DFT results

ZrSn2S4Se2 (Cm) was studied in PET-MAD-S 1.6+D3(BJ) (machine-learned potential), where its atomic volume equals 24.2 Å³/atom.